DFT results

Compound, Symmetry, System, Theory, Mean strain normal to the load axis [%]
GaAlAs2, P3m1, +2.4% uniaxial strain along [0001], DFT (PBEsol), -0.432